formula & space group & functional & remark & mixing enthalpy with respect to Pm3̄m LiAg and Pm3̄m LaAg [meV atom⁻¹] \\
\hline
LiLa₃Ag₄ & Im3̄m & PW91 & doubtful: the cell and its end members may not have kept one structure & 73.48 \\